First-principles data

compound  case  theory  remark  ⟨E⟩ of the spin-majority Cu d level in the valence band w.r.t. the valence band top [eV]  bottom of the majority-spin Cu d level in the valence band (above the valence band edge) [eV]  upper edge of the Cu d states within the valence band in the majority-spin channel, referred to the VBM [eV]  filling of the majority-spin Cu d level in the valence band [%]  share on Cu of the majority-spin Cu d level in the valence band [%]
Cu-substituted CdTe (F-43m, 3.12% Cu occupancy on the Cd site, 4.5×10²⁰ cm⁻³)  regular array of uncharged dopant atoms, r2SCAN+rVV10-optimized cell of the undoped host, spin-orbit effects omitted  TASK on r²SCAN geometries  not checked against measurements  -0.35  -0.58  -0.30  100  29